## CaF2 (Fm-3m), Si on Ca's site
DFT-r2SCAN results
remark: this charge state isn't settled
Si–F nearest-neighbour bond length for charge -3: 2.19 Å
Si off-site displacement, q = -3: 1.13 Å
Si–F nearest-neighbour bond length for charge -4: 2.31 Å
Si off-site displacement, q = -4: 1.19 Å